Simulation summary

With HSE06 ΔSCF on r²SCAN geometries, we obtain for an O atom (neighbours Zn at 1.83 Å (which has 4 O), Zn at 1.95 Å (4 O), In at 2.13 Å (5 O); 2.4 Å from the defect) at interstitial H (charge -1; as H on metal; nearest metals In at 1.8 Å, In at 1.9 Å, Zn at 2.8 Å, Zn at 3.0 Å and Zn at 3.3 Å) in a-InGaZnO4 at a low density of 5.24 g/cm³ (remark: not checked against measurements; a learned potential made the glass; usually not the lowest form at this charge; includes a lasting rearrangement of the glass; without the cell's charged background, about 0.2 eV higher per unit of positive charge) an O 1s core-level binding energy shift relative to the O average in the defect-free film of -1.18 eV.

Calculations on the reaction C2H5O* + H2 → EtOH + H* at a full inhibitor layer of ethanol (bound by EtOH + OH* → C2H5O* + H2O; 5.9 per nm²) on amorphous HfO2 with 6.7 OH per nm² (1.19 nm² cell, gas at 10 Pa) with transition-state theory on optB88-vdW//r²SCAN+rVV10 (remark: r2SCAN+rVV10 missed its lab check on layers' densities and losses; one patch of a glass that a learned potential made; the reference surface relaxed to a lower form) yield a log10(net TOF / s⁻¹) at 150 °C, without competing reactions of -13.8, a log10(net TOF / s⁻¹) at 250 °C, without competing reactions of -9.8, a log10(net TOF / s⁻¹) at 350 °C, without competing reactions of -7.2 and a log10(net TOF / s⁻¹) at 450 °C, without competing reactions of -5.6.